crystal & space group & case & method & remark & result \\
\hline
(010)-oriented WSnS3Te surface & Imm2, orthorhombic & 8.7 Å film & MVS & - & ionization potential 4.99 eV \\
Mg5LaY2 & I4/mmm & - & HISS & - & density of states within about 0.2 eV of the Fermi level 0.514 states/eV per atom \\
La5YO9 & P31m, trigonal & - & GW (G₀W₀@r2SCAN) & - & calculated widest gap near the Fermi level 5.449 eV; calculated gap between filled and empty levels 5.449 eV \\
Ta4Se7S & Cm, monoclinic & - & rVV10 & - & mean distance from S to its 3 nearest neighbours 2.496 Å; mean distance from Se to its 3 nearest neighbours 2.634 Å \\
(100)-oriented Na3TaS4 surface & I-42m, tetragonal & 6.2 Å film & HISS & - & calculated band gap 4.03 eV \\
(11-20)-oriented Ca2Mg2Cu surface & R-3m, rhombohedral & 10.4 Å film & BLYP & - & density of states within about 0.2 eV of the Fermi level 0.854 states/eV per atom \\
CsFe2SbP & Cmcm, orthorhombic & - & TM & - & net moment 0.30 μB per atom \\
Zr3AlN & - & slab model of the (110) surface, about 10 Å thick, with Ga for the outermost Al & HISS & - & density of states within about 0.2 eV of the Fermi level 0.504 states/eV per atom \\
(11-20)-oriented InAl4AsSb4 surface & R3m, rhombohedral & 4.3 Å film & PBEsol & - & surface energy 0.48 J/m² \\
(010)-oriented Cd4S3Te surface & Cm, monoclinic & 8.5 Å film & HISS+SOC & - & calculated band gap 2.80 eV \\
TaFePt2 & I4/mmm & (100) surface, 3.8 Å film & r2SCAN & doubtful & surface energy 2.48 J/m² \\
NbFe2In & Fm-3m, cubic & - & HSE06 & - & density of states within about 0.4 eV of the Fermi level 0.001 states/eV per atom \\
GaAl3Sb4 & Pmm2 & - & HSE06 & - & calculated widest gap near the Fermi level 1.380 eV; calculated gap between filled and empty levels 1.380 eV \\
(11-20)-oriented BaAuSn surface & P6_3/mmc, hexagonal & 9.4 Å film & MACE-MPA-0 (machine-learned potential) & - & surface energy 0.57 J/m² \\
PbRu2ZrO6 & R3 & Ag substituting for Pb, 1 in 4 & MACE-MPA-0 (machine-learned potential) & - & substitution energy 1.03 eV \\
La2FeIr3P4 & P-4m2, tetragonal & - & optB88-vdW & - & density of states within about 0.4 eV of the Fermi level 0.532 states/eV per atom \\